DFT results

O vacancy with added 2 F near the interface of orthorhombic Hf0.5Zr0.5O2(100) on amorphous SiO2, within orthorhombic-phase Hf₀.₅Zr₀.₅O₂ at a distance of 0.3 Å from interface 1 by DFT (r2SCAN) (remark: one site in one model; shallow levels aren't counted; the defect moves or rebonds away from this site) => stable charge with the Fermi level at the VBM of orthorhombic Hf0.5Zr0.5O2 2 e, stable charge with the Fermi level at the CBM of orthorhombic Hf0.5Zr0.5O2 0.00 e